Computed values

formula, symmetry, system, functional, remark, result
Fe₂AlSi, P4/mmm, -, DFT (r2SCAN), -, bulk elastic modulus 233 GPa
ScMnSi, Pnma, -, hybrid DFT (HSE06), -, magnetic moment per atom 0.0 μB/atom
Hf6Ga2C, P4/mmm, -, PET-OMat-S (machine-learned potential), -, lowest zone-centre optic mode frequency (negative when imaginary) 79.66 1/cm
MnRh₂SO₈, P2/m, -, DFT (PBEsol), -, electronic density of states near the Fermi level (within about 0.4 eV) 0.348 states/eV per atom; spin polarization P close to the Fermi level 2.24 %; max. atomic spin moment ms 1.439 μ_B
Pb₅Mg₂Se₂Te₅, R3m, +1% biaxial strain in the (0001) plane, GFN1-xTB (tight binding), -, strain energy 1.267 meV/atom; half-trace of the in-plane stress tensor (compression negative) 0.768 GPa
AgCu₃Al₆, P3m1, -, PET-OMat-S (machine-learned potential), -, G_Hill 28.10 GPa; Young's modulus (Voigt–Reuss–Hill average) 76.60 GPa; c11 141.0 GPa; c12 83.75 GPa; c13 55.67 GPa; c33 166.8 GPa
WCl₆, R3̄, -, rev-vdW-DF2, doubtful, me* 1.01 m_e
W3NbS2Se4Te2, P3m1, -, r2SCAN+D3(BJ), -, formation energy -0.6 eV per atom
beta-InSe, P63/mmc, -1% biaxial strain in the (0001) plane, r2SCAN+D4, -, volume 30 A^3/atom
Hf₄AuGeC₂, P6̄m2, -3% biaxial strain in the (0001) plane, r2SCAN+SOC, -, electronic density of states near the Fermi level (within about 0.2 eV) 0.449 states/eV per atom; strain energy 30.12 meV/atom; half-trace of the in-plane stress tensor (compression negative) -10.24 GPa
Cu₂HgGeS₄, C2, -, CAM-B3LYP, doubtful: it includes the strain energy of another functional's geometry, configurational energy (I4̄2m ordering taken as zero) 14.25 meV/atom
TiMo₄, C2/m, "+3% biaxial strain in the (010) plane, other dimensions held", DFT (r2SCAN), -, electronic density of states near the Fermi level (within about 0.2 eV) 0.637 states/eV per atom; strain energy 41.43 meV/atom; half-trace of the in-plane stress tensor (compression negative) 13.59 GPa